With r2SCAN, we obtain for Sr3AgSi2 (space group Pnma, #62) a Sr 4d PDOS at E_F (states/eV/Sr atom) of 0.38, an Ag 4d PDOS at E_F (states/eV/Ag atom) of 0.16 and a Si 3p PDOS at E_F (states/eV/Si atom) of 1.29. Calculations on Pd2ZnAl8 (space group C2/m, #12) with r2SCAN yield a d_NN(Al–Al) of 2.46 angstrom, a distance between the nearest palladium and aluminum atoms of 2.56 angstrom and a distance between the nearest zinc and aluminum atoms of 2.56 angstrom. Calculations on BaLaZnRuO6 (space group P1) with r2SCAN yield a Ba 5p PDOS per atom integrated over occupied states of 5.9, a Ba 5p-band center vs. VBM (occupied states) of -10.52 eV, a La 5d PDOS per atom integrated over occupied states of 1.2, a La 5d-band center vs. VBM (occupied states) of -3.12 eV, a La 4f PDOS per atom integrated over occupied states of 0.2 and a La 4f-band center vs. VBM (occupied states) of -2.24 eV. Calculations on Ni3RuGe2 (space group Pmc21) with HSE06 yield a calculated bandgap energy of 0.00 eV. Calculations on Ca2Ni3GaAs4 (space group P-4m2, #115) with r2SCAN yield an E_form of -0.64 eV/atom. With r2SCAN, we obtain for Rb2LaGaO4 (space group I-4, #82) a conduction-band density-of-states effective mass of 0.48 m_e, a N_C (300 K) of 8.2e+18 cm^-3, an energy separation to the next conduction band of 2.10 eV, a valence-band hole effective mass of 6.1 m_e, a m_h* (DOS) of 15 m_e and a valence-band effective DOS at 300 K of 1.4e+21 cm^-3. With r2SCAN, we obtain for Th2N2Po (space group I4/mmm, #139) an E_form of -1.99 eV/atom. Calculations on Bi2MnPtO8 (space group Cmmm, #65) with r2SCAN yield an EFG tensor eigenvalue V_zz for Bi of 8.36 ×10²¹ V/m², an EFG asymmetry parameter η at the Bi site of 0.10, a Bi quadrupolar coupling magnitude of 85.3 MHz, a frequency of the uppermost Bi NQR line of 14.2 MHz, an EFG tensor eigenvalue V_zz for Mn of 3.19 ×10²¹ V/m² and an EFG asymmetry parameter η at the Mn site of 0.25.